Simulation summary

formula, symmetry, method, remark, result
AuRb₃Te₂, "R3̄c, No. 167", r²SCAN+rVV10, -, B0 15 GPa
Rh4Sb3Te5, R3, DFT (r2SCAN), -, formation energy from the elements -0.52 eV per atom
CsRbPdBr4, Pmmm, r²SCAN+rVV10 shifted to the HSE06 gap, -, calculated absorption onset energy minus bandgap 0.84 eV; photon energy hν at the 10 per micron onset of direct absorption 3.85 eV; α_direct at λ = 589 nm 0.00 per μm; ideal solar cell efficiency for a 0.5 μm thick absorber with direct absorption only 1.3 %
ZnZr₅As₃, "P6₃/mcm, No. 193", DFT (r2SCAN), -, average net Bader charge per Zr atom 1.19 e; average net Bader charge per Zn atom -0.99 e; average net Bader charge per As atom -1.66 e
NaPdInF6, P-31c, DFT (r2SCAN), -, effective mass of holes in the a–b plane 34 mₑ
ZnRh₂Zr₃, "P4/mmm, No. 123", DFT (r2SCAN), -, product of resistivity and electron mean free path along the least favourable axis 20.0 ×10⁻¹⁶ Ω m²
Fe(BF4)3, P63/m, r²SCAN+U+rVV10, -, separation of the two highest valence bands in the VBM spin channel 0.00 eV
GaPd₂Sc₄, "R3̄m, No. 166", DFT (r2SCAN), -, interband part of Im ε(ω) at a photon energy of 3 eV 8.2; interband part of Im ε(ω) at a photon energy of 5 eV 9.2
Au₁₂Ge, "Im3̄, No. 204", DFT (r2SCAN), "metallic, and in good metals electrons carry most of the heat", bulk-to-shear modulus ratio 8.61; longitudinal elastic wave velocity (vl) 3.03 km/s; vt 0.96 km/s; Debye-averaged speed of sound 1.10 km/s; T_Debye 125 K; lower limit of lattice thermal conductivity 0.40 W m-1 K-1
ordered La₂AsTe₀.₅Se₀.₅, "P2/m, No. 10", r²SCAN+rVV10, -, per-atom electron population of the occupied La(5d) states 2.0; per-atom electron population of the occupied La(4f) states 0.2; occupied La 4f band center relative to the Fermi level -2.27 eV; per-atom electron population of the occupied As(4s) states 1.5; occupied As 4s band center relative to the Fermi level -10.57 eV; per-atom electron population of the occupied As(4p) states 3.8
Nb₂TiSi₂, "P4/mbm, No. 127", DFT (r2SCAN), -, free-carrier plasma energy without interband screening 2.48 eV; lowest principal unscreened plasma frequency 2.24 eV; lowest-energy plasmon 19.71 eV; plasmonic quality factor −ε1/ε2 at 633 nm 0.03; solar-weighted absorptance of an optically thick sample 44 %; luminous transmittance T_lum for a 10 nm thin film 25 %
InZn₂AuSr, "I4mm, No. 107", DFT (r2SCAN), -, average net Bader charge per Sr atom 1.43 e; average net Bader charge per Au atom -1.16 e; average net Bader charge per Zn atom 0.02 e; average net Bader charge per In atom -0.31 e